The neutral Mo vacancy (V<sub>Mo</sub>) in tetragonal MoCo<sub>2</sub>Al in P4/mmm, no. 123 (32-atom cell, from the pure elements) was studied in PET-OMat-S (machine-learned potential), where its energy of formation equals 3.03 eV.
A neutral Bi-on-Se antisite (Bi<sub>Se</sub>) in tetragonal ScBiSe in P4/nmm, no. 129 (24-atom cell, from the pure elements) was studied in MS-PBEl (remark: doubtful: it includes the strain energy of another functional's geometry), where its energy of formation equals 1.89 eV.
Within HSE06, the neutral Sb vacancy (V<sub>Sb</sub>) (site 1 of 3) in tetragonal Ca<sub>2</sub>Pd<sub>3</sub>AgSb<sub>4</sub> in P-4m2, no. 115 (30-atom cell, from the pure elements) (remark: doubtful: it includes the strain energy of another functional's geometry) is found to have an energy of formation of 0.98 eV.
Within LDA, a neutral Ga interstitial in Ga2Al3BAs6 in Cm (72-atom cell, from the pure elements) (remark: doubtful: it includes the strain energy of another functional's geometry) is found to have an energy of formation of 1.03 eV.
Within HSE06, a neutral Ga-on-Ag antisite (site 2 of 4) in Sr2Ag5Ga3 in P-4m2 (30-atom cell, from the pure elements) (remark: doubtful: it includes the strain energy of another functional's geometry) is found to have an energy of formation of -0.20 eV.
A neutral S vacancy (site 1 of 3) in Sb2SSeTe in P1 (30-atom cell, from the pure elements) was studied in r2SCAN+D3(BJ), where its energy of formation equals 1.61 eV.
Within r2SCAN-L, a neutral H interstitial defect (H<sub>i</sub>) in orthorhombic GeS in Amm2, no. 38 (24-atom cell, Ge-rich) (remark: doubtful: it includes the strain energy of another functional's geometry) is found to have an energy of formation of 0.71 eV.
Within HSE06, a neutral Ag-on-Cu antisite (12-fold site) in Ag2Cu in P-3m1 (36-atom cell, Cu-rich) (remark: doubtful: it includes the strain energy of another functional's geometry) is found to have an energy of formation of -0.10 eV.
The neutral Sb vacancy (V<sub>Sb</sub>) in rhombohedral Mg<sub>2</sub>ScSbO<sub>6</sub> in R3, no. 146 (40-atom cell, from the pure elements) was studied in r2SCAN, where its energy of formation equals 13.06 eV.
A neutral Sr-on-Ba antisite (Sr<sub>Ba</sub>) in cubic BaSrAl<sub>4</sub> in F-43m, no. 216 (24-atom cell, from the pure elements) was studied in PET-MAD-S 1.6 (machine-learned potential), where its energy of formation equals -0.17 eV.
Within PET-OMAD-S (machine-learned potential), a neutral H interstitial defect (H<sub>i</sub>) in rhombohedral Al<sub>2</sub>AsSb in R-3m, no. 166 (28-atom cell, from the pure elements) is found to have an energy of formation of 0.60 eV.
Within OFR2, the neutral Lu vacancy (V<sub>Lu</sub>) (17-fold site) in orthorhombic Lu<sub>5</sub>Si<sub>3</sub>O in Fmmm, no. 69 (36-atom cell, from the pure elements) (remark: doubtful: it includes the strain energy of another functional's geometry) is found to have an energy of formation of 2.33 eV.
The neutral Cd vacancy (V<sub>Cd</sub>) (site 3 of 3) in triclinic Cd<sub>3</sub>Zn<sub>4</sub>Te<sub>7</sub> in P1, no. 1 (42-atom cell, from the pure elements) was studied in HSE06 (remark: doubtful: it includes the strain energy of another functional's geometry), where its energy of formation equals 3.40 eV.
Within r2SCAN, a neutral O interstitial defect (O<sub>i</sub>) in trigonal NbTi<sub>5</sub>C<sub>6</sub> in P-3m1, no. 164 (48-atom cell, from the pure elements) is found to have an energy of formation of 2.16 eV.
Within LDA, the neutral As vacancy (V<sub>As</sub>) in orthorhombic In<sub>2</sub>Al<sub>2</sub>P<sub>3</sub>As in Cmm2, no. 35 (32-atom cell, from the pure elements) (remark: doubtful: it includes the strain energy of another functional's geometry) is found to have an energy of formation of 3.43 eV.
Within r2SCAN, the neutral Zn vacancy (V<sub>Zn</sub>) in hexagonal CaAu<sub>6</sub>Zn<sub>6</sub> in P6/mmm, no. 191 (39-atom cell, from the pure elements) is found to have an energy of formation of 0.82 eV.
Neutral interstitial Se (Se<sub>i</sub>) in triclinic Y<sub>6</sub>GeP<sub>2</sub>Se<sub>3</sub> in P-1, no. 2 (36-atom cell, from the pure elements) was studied in BEEF-vdW (remark: doubtful: it includes the strain energy of another functional's geometry), where its energy of formation equals 2.54 eV.
A neutral Li interstitial in Mg2Ga3AlO8 in C2/m (28-atom cell, from the pure elements) was studied in HSE06 (remark: doubtful: it includes the strain energy of another functional's geometry), where its energy of formation equals 3.03 eV.
The neutral Zr vacancy (V<sub>Zr</sub>) in hexagonal Zr<sub>2</sub>ZnN in P6<sub>3</sub>/mmc, no. 194 (32-atom cell, from the pure elements) was studied in PBEsol, where its energy of formation equals 3.64 eV.
A neutral Bi-on-Fe antisite (Bi<sub>Fe</sub>) in orthorhombic FeBiO<sub>4</sub> in Cmmm, no. 65 (24-atom cell, from the pure elements) was studied in OFR2 (remark: doubtful: it includes the strain energy of another functional's geometry), where its energy of formation equals 0.32 eV.
Within PET-OMat-S (machine-learned potential), the neutral K vacancy (V<sub>K</sub>) in rhombohedral KTaO<sub>3</sub> in R-3, no. 148 (40-atom cell, from the pure elements) is found to have an energy of formation of 3.14 eV.
Within r2SCAN, the neutral N vacancy (V<sub>N</sub>) (next to 4 Sc and 2 Zr) in orthorhombic Sc<sub>3</sub>ZrN<sub>4</sub> in Cmmm, no. 65 (32-atom cell, from the pure elements) is found to have an energy of formation of 4.52 eV.
The neutral Mo vacancy (V<sub>Mo</sub>) (next to 2 S and 4 Te) in orthorhombic WMo<sub>3</sub>S<sub>4</sub>Te<sub>4</sub> in Pmm2, no. 25 (24-atom cell, from the pure elements) was studied in r2SCAN+rVV10, where its energy of formation equals 4.09 eV.
Within r2SCAN, the neutral Ge vacancy (V<sub>Ge</sub>) (6-fold site) in monoclinic IrPtGe<sub>2</sub> in P2<sub>1</sub>/m, no. 11 (32-atom cell, from the pure elements) is found to have an energy of formation of 2.73 eV.